Calculated properties

compound	space group	method	result
HgZn(AsO4)(OH)	Pnma, No. 62	DFT (r2SCAN)	electron occupation of the 5d subshell per mercury atom 9.8; occupied Hg 5d band center relative to the valence band maximum -4.81 eV; electron occupation of the 3d subshell per zinc atom 9.9; occupied Zn 3d band center relative to the valence band maximum -3.87 eV; electron occupation of the 1s subshell per hydrogen atom 0.3; occupied H 1s band center relative to the valence band maximum -6.63 eV
Mg2Ir	I4/mmm, No. 139	DFT (r2SCAN)	electron occupation of the 5d subshell per iridium atom 8.7; occupied Ir 5d band center relative to the Fermi level -2.23 eV
WNi3Rh	P21/m, No. 11	DFT (r2SCAN)	electron occupation of the 5d subshell per tungsten atom 5.0; occupied W 5d band center relative to the Fermi level -3.56 eV; electron occupation of the 3d subshell per nickel atom 8.8; occupied Ni 3d band center relative to the Fermi level -2.22 eV; electron occupation of the 4d subshell per rhodium atom 8.3; occupied Rh 4d band center relative to the Fermi level -3.31 eV
Rb2CaI2Br2	I4/mmm, No. 139	r2SCAN+rVV10	electron occupation of the 4p subshell per rubidium atom 6.0; occupied Rb 4p band center relative to the valence band maximum -9.68 eV; electron occupation of the 5p subshell per iodine atom 5.7; occupied I 5p band center relative to the valence band maximum -0.48 eV; electron occupation of the 4p subshell per bromine atom 5.8; occupied Br 4p band center relative to the valence band maximum -1.95 eV
SrCa2Sn9	P4/mmm	DFT (r2SCAN)	electron occupation of the 5s subshell per tin atom 1.7; occupied Sn 5s band center relative to the Fermi level -6.88 eV; electron occupation of the 5p subshell per tin atom 2.7; occupied Sn 5p band center relative to the Fermi level -2.76 eV
TiPN3	P-1, No. 2	DFT (r2SCAN)	electron occupation of the 3d subshell per titanium atom 2.2; occupied Ti 3d band center relative to the valence band maximum -3.65 eV; electron occupation of the 3p subshell per phosphorus atom 1.3; occupied P 3p band center relative to the valence band maximum -6.50 eV; electron occupation of the 2p subshell per nitrogen atom 4.3; occupied N 2p band center relative to the valence band maximum -3.70 eV
Na3PdAs3	C2/m	DFT (r2SCAN)	electron occupation of the 4d subshell per palladium atom 9.3; occupied Pd 4d band center relative to the Fermi level -3.03 eV; electron occupation of the 4s subshell per arsenic atom 1.7; occupied As 4s band center relative to the Fermi level -10.97 eV; electron occupation of the 4p subshell per arsenic atom 3.8; occupied As 4p band center relative to the Fermi level -3.02 eV
(O2)SnF5	C2	r2SCAN+rVV10	electron occupation of the 2p subshell per fluorine atom 5.6; occupied F 2p band center relative to the valence band maximum -1.62 eV
Ba7BiSe5	Cmcm, No. 63	r2SCAN+rVV10	electron occupation of the 4p subshell per selenium atom 5.5; occupied Se 4p band center relative to the Fermi level -3.33 eV
ScGaF6	Fm-3m, No. 225	DFT (r2SCAN)	electron occupation of the 3d subshell per scandium atom 1.0; occupied Sc 3d band center relative to the valence band maximum -2.11 eV; electron occupation of the 4s subshell per gallium atom 0.4; occupied Ga 4s band center relative to the valence band maximum -5.12 eV; electron occupation of the 4p subshell per gallium atom 0.5; occupied Ga 4p band center relative to the valence band maximum -3.05 eV
Ba2AgAu4Si3	P-4m2, No. 115	DFT (r2SCAN)	electron occupation of the 5p subshell per barium atom 6.0; occupied Ba 5p band center relative to the Fermi level -13.33 eV; electron occupation of the 4d subshell per silver atom 9.9; occupied Ag 4d band center relative to the Fermi level -4.80 eV; electron occupation of the 5d subshell per gold atom 9.6; occupied Au 5d band center relative to the Fermi level -5.01 eV
BiFeIrO6	P-31c, No. 163	r2SCAN+U	electron occupation of the 5d subshell per iridium atom 6.5; occupied Ir 5d band center relative to the Fermi level -4.05 eV; electron occupation of the 2p subshell per oxygen atom 4.9; occupied O 2p band center relative to the Fermi level -3.97 eV